Calculated properties

With r2SCAN+rVV10, we obtain for the band of the umbrella of CH3 bonded to N (2 modes per cell) at the reacting site before the step O-H* + (O)2Hf(NEtMe)2* → (O)3Hf(NEtMe)* + HNEtMe (earlier: Hf(NEtMe)4 binds at O-H and loses NEtMe as HNEtMe, then the grafted group loses NEtMe as HNEtMe to another O-H) on amorphous SiO2 surface with 4.1 OH groups per nm² (1.5 nm² supercell) (remark: not checked against measurements; one small patch, and a learned potential made the glass) an infrared intensity (per cell, field normal to the surface) of 1.5 km/mol.